When the transition state for oxygen diffusion into Si-terminated tetragonal MoSi$_{2}$(112) (weakest-bound atom of a 9.7 atoms/nm² O adlayer (8 per supercell), between its preferred adsorption site and its preferred subsurface site in the top 2.15 Å, others still adsorbed) is calculated with rev-vdW-DF2 (remark: the layer reconstructs the surface, and other reconstructions may be lower), the largest displacement of a host atom (in the cell, from all its O atoms together) is 1.82 Å and the strain energy of the host lattice (in the cell, from all its O atoms together) is 5.39 eV.
We ran rev-vdW-DF2 on the transition state of N penetration into the stepped Rh(211) surface (weakest-bound atom of a 5.6 atoms/nm² N adlayer (4 per supercell), between its preferred adsorption site and its preferred subsurface site in the top 2.15 Å, others still adsorbed) and found that its largest displacement of a host atom (in the cell, from all its N atoms together) is 0.53 Å and its strain energy of the host lattice (in the cell, from all its N atoms together) is 1.89 eV.
We ran rev-vdW-DF2 on interstitial C in the subsurface of Si-terminated ZrSi$_{2}$(021) (axis convention c < a < b, Γ_C = 1.6 nm⁻², preferred site 0–2.58 Å deep) (remark: a host atom moved far off its site) and found that its largest displacement of a host atom is 1.46 Å and its strain energy of the host lattice is 1.85 eV.
We ran rev-vdW-DF2 on atomic S on the Pt(111) surface (2.1 S atoms/nm², most stable site) and found that its largest displacement of a host atom is 0.12 Å and its strain energy of the host lattice is 0.20 eV.
We ran rev-vdW-DF2 on H at a subsurface interstitial site of the Co/Si-terminated CoSi$_{2}$(110) surface (weakest-bound H at 9.9 atoms/nm² (8/cell), most stable site at 2.15–4.3 Å depth, others still adsorbed) and found that its largest displacement of a host atom (in the cell, from all its H atoms together) is 0.19 Å and its strain energy of the host lattice (in the cell, from all its H atoms together) is 0.42 eV.
We ran rev-vdW-DF2 on F at a subsurface interstitial site of the Si/Ti-terminated Ti$_{5}$Si$_{3}$(0001) surface (least tightly bound of 2 adsorbed F per cell (4.2 per nm²), incorporated at its most favorable site up to 2.15 Å into the slab, with the others kept on the surface) (remark: run without spin, though it may be magnetic) and found that its largest displacement of a host atom (in the cell, from all its F atoms together) is 0.13 Å and its strain energy of the host lattice (in the cell, from all its F atoms together) is 0.31 eV.
When the transition state for diffusion of Cl into the Al/Sc-terminated Al3Sc(111) surface (1.1 Cl atoms/nm², between its most stable site on the surface and that 2.15 to 4.3 Å deep) is calculated with rev-vdW-DF2 (remark: the saddle leads to a state with a displaced host atom), the largest displacement of a host atom is 1.15 Å and the strain energy of the host lattice is 2.93 eV.